Computed values

We ran r²SCAN+rVV10 on an AlSiCN(101̄0) slab [P3m1, no. 156] (remark: may be polar) and found that its surface energy γ is 3.0 J/m^2.